{"formula": "monoclinic HfO2", "case": "Ba_{Hf}, spin magnetic moments of 1 and 0 μB in charge states -1 and -2, respectively", "xc": "HISS", "remark": "one charge is never the lowest (negative U); such values missed their lab check", "PL FWHM (0 K, electron capture, initial charge -1) [eV]": 0.59}
{"formula": "low quartz (SiO2)", "case": "Cd_{Si}, spin magnetic moments of 1 and 0 μB in charge states -1 and -2, respectively", "xc": "DFT-HSE06", "remark": "such values missed their lab check", "luminescence band width at 0 K for capture of a hole by the defect with charge -2 [eV]": 0.49}
{"formula": "beta-Si3N4", "sg": "P6_3/m, hexagonal", "case": "Mn_{Si}, spin magnetic moments of 3 and 4 μB in charge states 0 and -1, respectively", "xc": "DFT-r2SCAN", "remark": "such values missed their lab check", "PL FWHM (0 K, electron capture, initial charge 0) [eV]": 0.58}
{"formula": "4H-SiC", "sg": "P63mc", "case": "Cl on C's site, on the hexagonal site of C, net spin 1 μB at charge +2 and 0 μB at charge +1", "xc": "HISS", "remark": "the spin is unsure; such values missed their lab check", "PL FWHM (0 K, electron capture, initial charge +2) [eV]": 0.33, "luminescence band width at 0 K for capture of a hole by the defect with charge +1 [eV]": 0.51}
{"formula": "diamond cubic Si", "sg": "Fd-3m, cubic", "case": "V_{Si}–Te_{Si} center, spin magnetic moments of 2 and 1 μB in charge states 0 and -1, respectively", "xc": "DFT-HSE06", "remark": "the spin is unsure; such values missed their lab check", "luminescence band width at 0 K for capture of a hole by the defect with charge -1 [eV]": 0.13}
{"formula": "sapphire (Al2O3)", "case": "Sb_{Al}, net spin moment: 1 μB for charge -3, 0 μB for charge -4, metastable defect configuration for charge -4", "xc": "HISS", "remark": "one charge is never the lowest (negative U); an unsure charge correction; such values missed their lab check", "luminescence band width at 0 K for capture of a hole by the defect with charge -4 [eV]": 0.69}
{"formula": "wurtzite GaN", "sg": "P6_3mc, hexagonal", "case": "H_{i}–Ge_{Ga} center, net spin moment: 1 μB for charge +1, 0 μB for charge 0, metastable defect configuration for charge 0", "xc": "HISS", "remark": "one charge is never the lowest (negative U); the pair isn't bound at some charges; such values missed their lab check", "luminescence band width at 0 K for capture of a hole by the defect with charge 0 [eV]": 0.47}
{"formula": "m-ZrO2", "case": "W_{Zr}, spin magnetic moments of 1 and 2 μB in charge states +1 and 0, respectively", "xc": "DFT-HSE06", "remark": "such values missed their lab check", "PL FWHM (0 K, electron capture, initial charge +1) [eV]": 0.56}